Computed values

HSE06 run on Ga2Zn [C2/m] (remark: doubtful) finished: average electron speed at the Fermi level = 14.87 10⁵ m/s
optB88-vdW run on TaNbV3Al [R3m] finished: mean density of states in a window of roughly ±0.4 eV centred on E_F = 1.086 states/eV per atom
PET-MAD-S 1.6 (machine-learned potential) run on Ge2Sn4SiC [Amm2] finished: volume per atom = 25.0 Å^3/atom
HISS run on PtRhCuAl3 [Pmm2] finished: mean density of states in a window of roughly ±0.2 eV centred on E_F = 0.317 states/eV per atom